| formula | space group | case | theory | result | lab value |
|---|---|---|---|---|---|
| Al₂AsGaP₂ | Cm | - | PBEsol | theoretical band gap 1.36 eV | - |
| Cu₃Ni₃Sn₂ | P-6m2 | - | MACE-MPA-0 (machine-learned potential) | shear modulus (Hill average) 49.58 GPa; Young's modulus (Hill average) 131.9 GPa; elastic constant C11 185.8 GPa; elastic constant C12 93.57 GPa; elastic constant C13 96.09 GPa; elastic constant C33 224.6 GPa | - |
| GaHSiSr | P3m1 | +1% (0001) biaxial strain | PBEsol | theoretical band gap 0.21 eV | - |
| CSi | P6₃/mmc | - | PET-MAD-S 1.6 (machine-learned potential) | energy relative to the wurtzite structure 876.5 meV/atom | - |
| Cu₂Li | P6/mmm | - | PBEsol | bulk modulus 89 GPa | - |
| AlCTiW | P-6m2 | with the lattice vectors of HfWAlC | PBEsol | resistivity at 300 K 55.0 μΩ cm | - |
| antifluorite Li₂Te | Fm-3m | - | PET-OMAD-S (machine-learned potential) | bulk modulus 28 GPa | - |
| ordered Ta₀.₅Nb₀.₅Mo | Fm-3m | - | PBE | volume 16.9 Å³ per atom | - |
| IrO2 | P42/mnm | - | LDA | formation energy -1.20 eV per atom | formation enthalpy = -240.2 kJ/mol |
| bcc Nb | - | at p = 8 GPa | PBEsol | bulk modulus 211 GPa | Nb (Im-3m) at ambient pressure: bulk modulus = 170.2 GPa (298 K, isothermal) |
| TlLi2Sb | Fm-3m | - | r2SCAN+D3(BJ) | formation energy -0.49 eV per atom | - |
| HfSe2 | P21/c | - | PET-OMAD-S (machine-learned potential) | bulk modulus 59 GPa | - |
| rock-salt FK | - | at p = 3 GPa | PBEsol | lattice constant a 5.171 Å; density 2.790 g/cm³; mean distance to the nearest neighbour 2.586 Å; shortest distance from F to its first shell of neighbours 2.586 Å; longest distance from F to its first shell of neighbours 2.586 Å; change in volume -7.088 % | FK (Fm-3m) at ambient pressure: density = 2.49 g/cm³ (initial density of shock specimen); FK (sodium chloride structure, Fm-3m) at ambient pressure: a = 5.33 Å (298 K) |
| Ru3Ir | Pm-3m | - | LDA | theoretical band gap 0.00 eV | - |
| B1 FLi | - | - | SCAN | mean electron effective mass 0.87 electron masses | - |
| C₃NbTa₂ | P-3m1 | - | r²SCAN | volume 11.2 Å³ per atom | - |